Formula	Case	Functional	Remark	Result
amorphous HfO2 surface bearing 6.7 OH groups per nm²	reaction O-H* + HfCl4 → O-HfCl3* + HCl at a full inhibitor layer of phenylphosphonic acid (bound by PhPO3H2 + OH* → PC6H5O3* + H* + H2O; 3.3 per nm²), supercell area 1.19 nm², p_gas = 10 Pa	transition-state theory on optB88-vdW//r2SCAN+rVV10	not checked against measurements; an unconfirmed saddle; one patch of a glass that a learned potential made; with estimated vibrations	Arrhenius E_a of the reaction from the adsorbed state at 250 °C 1.07 eV; log10 of the rate constant from the adsorbed state in s⁻¹ at 250 °C 2.8; lg(k_rev/s⁻¹), T = 250 °C 5.5; log10 of the reactive sticking probability at 250 °C -4.7
TiN(111) with a full monolayer of O at the next-layer N lattice sites and 1/3 ML H bonded to O	reaction O-H* + Hf(MeCp)2Me2 → O-Hf(MeCp)2Me* + CH4 (Hf(MeCp)2Me2 = dimethylbis(methylcyclopentadienyl)hafnium), supercell area 1.62 nm², p_gas = 10 Pa	transition-state theory on rev-vdW-DF2//r2SCAN+rVV10	this method missed its lab check on sticking probabilities; a higher saddle may lie on the way	Arrhenius E_a of the reaction from the adsorbed state at 250 °C 0.58 eV; log10 of the rate constant from the adsorbed state in s⁻¹ at 250 °C 6.5; log10 of the reactive sticking probability at 250 °C -3.2
(2×1) oxygen-covered W(110) surface (½ ML in threefold sites)	reaction Ru(tmm)(CO)3 → Ru(tmm)(CO)2* + CO* (Ru(tmm)(CO)3 = tricarbonyl(trimethylenemethane)ruthenium) at a full inhibitor layer of aniline (bound by aniline → C6H6N* + ½ H2; 3.5 per nm²), supercell area 1.70 nm², p_gas = 10 Pa	transition-state theory on r2SCAN+rVV10	not checked against measurements; from a constrained structure, not a true saddle; with estimated vibrations	Arrhenius E_a of the reaction from the adsorbed state at 250 °C 4.06 eV; log10 of the first-order pre-exponential factor for reaction of the adsorbed species in s⁻¹ at 250 °C 11.0; log10 of the rate constant from the adsorbed state in s⁻¹ at 250 °C -28.1; log10 of the reactive sticking probability at 250 °C -42.2
bare (111) face of copper	reaction [C4H9S]* + Cu(hfac)2 → hfac* + [C4H9S]Cu(hfac)* (Cu(hfac)2 = bis(hexafluoroacetylacetonato)copper) at a full inhibitor layer of butanethiol (bound by BuSH → C4H9S* + ½ H2; 6.1 per nm²), supercell area 1.48 nm², p_gas = 10 Pa	transition-state theory on rev-vdW-DF2//r2SCAN+rVV10	not checked against measurements; a higher saddle may lie on the way; a surface atom is drawn up, over an unknown barrier; an inhibitor lifts off the surface, over an unknown barrier; from a constrained structure, not a true saddle; includes a rearrangement of the surface; the top may be a constrained point on the way into the layer; with estimated vibrations	Arrhenius E_a of the reaction from the adsorbed state at 250 °C 2.32 eV; log10 of the rate constant from the adsorbed state in s⁻¹ at 250 °C -8.3; log10 of the site-normalized forward reaction rate in s⁻¹ at 250 °C, treating the reaction as irreversible -13.8
α-cristobalite SiO2(101) with 4.9 OCH3 per nm²	reaction Ru(tmm)(CO)3 → Ru(tmm)(CO)2* + CO (Ru(tmm)(CO)3 = tricarbonyl(trimethylenemethane)ruthenium), 1.63 nm² cell, gas at 10 Pa	transition-state theory on rev-vdW-DF2//r2SCAN+rVV10	this method missed its lab check on sticking probabilities	Arrhenius E_a of the reaction from the adsorbed state at 250 °C 1.86 eV; log10 of the rate constant from the adsorbed state in s⁻¹ at 250 °C -5.1; lg(k_rev/s⁻¹), T = 250 °C 9.3; log10 of the reactive sticking probability at 250 °C -19.0